First-principles data

HSE run on double perovskite barium magnesium tungstate (Fm-3m), temperature: 300 finished: κL,c (300 K, BTE, HSE06) = 6.59 W/(m K)
HSE run on trigonal yttrium oxyselenide (P-3m1), temperature: 300 finished: κL,c (300 K, BTE, HSE06) = 12.87 W/(m K)
HSE run on tetragonal NbO5As (P4/n), temperature: 300 finished: κL,c (300 K, BTE, HSE06) = 4.45 W/(m K)
HSE run on CuBe2GaSe4 (I-4), temperature: 300 finished: κL,c (300 K, BTE, HSE06) = 14.33 W/(m K)